First-principles data

An H atom (neighbours In at 1.81 Å (which has 4 O), In at 2.23 Å (5 O); nearest O at 2.47 and 2.49 Å) at interstitial H (charge -1; as H on metal; nearest metals In at 1.8 Å, In at 2.2 Å, In at 2.5 Å, Ga at 3.0 Å and Ga at 3.2 Å) in amorphous In-Ga oxide (In:Ga = 1:1) was studied in LAK on r2SCAN geometries (remark: such values missed their lab check, which had only other elements; a learned potential made the glass; usually not the lowest form at this charge), where its C_Q(²H) equals 0.042 MHz and its EFG tensor asymmetry equals 0.37. Within HSE06 on r2SCAN geometries, an H atom (neighbours Ga at 1.53 Å (which has 3 O); nearest O at 2.49 and 2.75 Å) at an O vacancy holding one H (charge +1; as H on metal; the missing O was bonded to 3 Ga; nearest metals Ga at 1.7 Å, Ga at 2.7 Å, Ga at 2.8 Å, Ga at 3.1 Å and Ga at 3.4 Å) in amorphous Ga-Zn oxide (Ga:Zn = 5:1) (remark: such values missed their lab check, which had only other elements; a learned potential made the glass) is found to have a C_Q(²H) of 0.084 MHz and an EFG tensor asymmetry of 0.08. An H atom (of a hydroxyl; nearest O at 0.970 and 2.38 Å; its O has Ga at 2.00 Å (which has 5 O), In at 2.30 Å (6 O), In at 2.50 Å (5 O)) at interstitial H (charge -1; as a hydroxyl; nearest metals Ga at 2.4 Å, In at 2.7 Å, In at 2.8 Å, Ga at 2.8 Å and In at 3.0 Å) in amorphous InGaO_x (In/Ga = 2/1) was studied in HSE06 on r2SCAN geometries (remark: such values missed their lab check, which had only other elements; a learned potential made the glass; it may ionize in a larger cell; metals trap two of the electrons, and in HSE06 such forms are almost never as stable as charge +1), where its C_Q(²H) equals 0.294 MHz and its EFG tensor asymmetry equals 0.03. Within r²SCAN, an H atom (neighbours Ga at 1.54 Å (which has 3 O); nearest O at 2.62 and 2.73 Å) at interstitial H (charge -1; as H on metal; nearest metals Ga at 1.5 Å, Ga at 2.7 Å, Ga at 2.8 Å, Ga at 3.2 Å and Zn at 3.3 Å) in low-density amorphous InGaZnO4 (5.53 g/cm³) (remark: such values missed their lab check, which had only other elements; a learned potential made the glass; usually not the lowest form at this charge; includes a lasting rearrangement of the glass) is found to have a C_Q(²H) of 0.083 MHz and an EFG tensor asymmetry of 0.06. Within LAK on r2SCAN geometries, an H atom (neighbours Zn at 1.66 Å (which has 3 O), Ga at 1.72 Å (5 O); nearest O at 2.53 and 2.60 Å) at interstitial H (charge -1; as H on metal; nearest metals Zn at 1.7 Å, Ga at 1.7 Å, Zn at 2.7 Å, Zn at 3.0 Å and Zn at 3.1 Å) in amorphous GaZnO_x (Ga/Zn = 1/2) (remark: such values missed their lab check, which had only other elements; a learned potential made the glass; usually not the lowest form at this charge) is found to have a C_Q(²H) of 0.076 MHz and an EFG tensor asymmetry of 0.22. An H atom (neighbours In at 1.81 Å (which has 5 O), Ga at 1.89 Å (4 O); nearest O at 2.46 and 2.49 Å) at interstitial H (charge -1; as H on metal; nearest metals In at 1.8 Å, Ga at 1.9 Å, Ga at 2.6 Å, In at 2.7 Å and Ga at 3.2 Å) in amorphous InGaO_x (In/Ga = 1/2) was studied in r²SCAN (remark: such values missed their lab check, which had only other elements; a learned potential made the glass; usually not the lowest form at this charge), where its C_Q(²H) equals 0.051 MHz and its EFG tensor asymmetry equals 0.48. An H atom (neighbours In at 1.91 Å (which has 5 O), In at 1.98 Å (5 O); nearest O at 2.52 and 2.63 Å) at an O vacancy holding one H (charge -1; as H on metal; the missing O was bonded to 3 In; nearest metals In at 1.8 Å, In at 2.1 Å, In at 2.4 Å, In at 3.4 Å and In at 3.6 Å) in amorphous In-Zn oxide (In:Zn = 5:1) was studied in LAK on r2SCAN geometries (remark: such values missed their lab check, which had only other elements; a learned potential made the glass; it may ionize in a larger cell; metals trap two of the electrons, and in HSE06 such forms are almost never as stable as charge +1), where its C_Q(²H) equals 0.057 MHz and its EFG tensor asymmetry equals 0.06. Within HSE06 on r2SCAN geometries, an H atom (neighbours Zn at 1.67 Å (which has 3 O), In at 1.91 Å (4 O); nearest O at 2.94 and 2.95 Å) at an O vacancy holding one H (charge +1; as H on metal; the missing O was bonded to 1 In and 2 Zn; nearest metals Zn at 1.8 Å, In at 2.0 Å, Zn at 2.6 Å, Zn at 3.4 Å and Zn at 3.4 Å) in amorphous InGaZnO_x (In/Ga/Zn molar ratio 2/1/3) (remark: such values missed their lab check, which had only other elements; a learned potential made the glass) is found to have a C_Q(²H) of 0.055 MHz and an EFG tensor asymmetry of 0.53. An H atom (neighbours Ga at 1.54 Å (which has 3 O); nearest O at 2.73 and 2.85 Å) at interstitial H (charge -1; as H on metal; nearest metals Ga at 1.5 Å, Ga at 2.6 Å, Ga at 2.8 Å, Ga at 3.4 Å and Zn at 3.4 Å) in amorphous In-Ga-Zn oxide (In:Ga:Zn = 1:2:1) was studied in r²SCAN (remark: such values missed their lab check, which had only other elements; a learned potential made the glass; usually not the lowest form at this charge; includes a lasting rearrangement of the glass), where its C_Q(²H) equals 0.082 MHz and its EFG tensor asymmetry equals 0.03. Within r²SCAN, an H atom (neighbours Ga at 1.64 Å (which has 3 O), Zn at 1.82 Å (3 O); nearest O at 2.72 and 2.81 Å) at interstitial H (charge -1; as H on metal; nearest metals Ga at 1.6 Å, Zn at 1.8 Å, Zn at 3.0 Å, Ga at 3.4 Å and Ga at 3.4 Å) in amorphous GaZnO_x (Ga/Zn = 2/1) (remark: such values missed their lab check, which had only other elements; a learned potential made the glass; usually not the lowest form at this charge) is found to have a C_Q(²H) of 0.070 MHz and an EFG tensor asymmetry of 0.20. Within r²SCAN, an H atom (neighbours In at 1.81 Å (which has 4 O), In at 2.19 Å (5 O); nearest O at 2.65 and 2.65 Å) at an O vacancy holding one H (charge -1; as H on metal; the missing O was bonded to 3 In and 1 Ga; nearest metals In at 2.2 Å, In at 2.6 Å, Ga at 2.7 Å, In at 2.8 Å and In at 3.3 Å) in amorphous InGaZnO_x (In/Ga/Zn molar ratio 5/1/6) (remark: such values missed their lab check, which had only other elements; a learned potential made the glass; it may ionize in a larger cell; metals trap two of the electrons, and in HSE06 such forms are almost never as stable as charge +1) is found to have a C_Q(²H) of 0.045 MHz and an EFG tensor asymmetry of 0.40. An H atom (neighbours In at 1.81 Å (which has 4 O), In at 1.86 Å (4 O); nearest O at 2.15 and 2.73 Å) at interstitial H (charge -1; as H on metal; nearest metals In at 1.8 Å, In at 1.9 Å, In at 3.1 Å, In at 3.3 Å and Ga at 3.4 Å) in amorphous InGaZnO_x (In/Ga/Zn molar ratio 3/1/1) was studied in r²SCAN (remark: such values missed their lab check, which had only other elements; a learned potential made the glass; usually not the lowest form at this charge), where its C_Q(²H) equals 0.062 MHz and its EFG tensor asymmetry equals 0.32. Within HSE06 on r2SCAN geometries, an H atom (of a hydroxyl; nearest O at 0.975 and 1.91 Å; its O has Ga at 2.12 Å (which has 5 O), In at 2.15 Å (5 O), In at 2.27 Å (6 O)) at interstitial H (charge -1; as a hydroxyl; nearest metals In at 2.4 Å, Ga at 2.5 Å, In at 2.8 Å, In at 2.8 Å and In at 3.2 Å) in amorphous In-Ga-Zn oxide (In:Ga:Zn = 2:1:1) (remark: such values missed their lab check, which had only other elements; a learned potential made the glass; it may ionize in a larger cell; metals trap two of the electrons, and in HSE06 such forms are almost never as stable as charge +1; includes a lasting rearrangement of the glass) is found to have a C_Q(²H) of 0.267 MHz and an EFG tensor asymmetry of 0.03. Within r²SCAN, an H atom (neighbours In at 1.98 Å (which has 4 O), In at 2.01 Å (5 O); nearest O at 2.68 and 2.70 Å) at an O vacancy holding one H (charge +1; as H on metal; the missing O was bonded to 2 In, 1 Ga and 1 Zn; nearest metals In at 2.0 Å, In at 2.1 Å, Ga at 2.7 Å, Zn at 2.9 Å and Zn at 3.0 Å) in amorphous In-Ga-Zn oxide (In:Ga:Zn = 3:2:1) (remark: such values missed their lab check, which had only other elements; a learned potential made the glass) is found to have a C_Q(²H) of 0.039 MHz and an EFG tensor asymmetry of 0.32.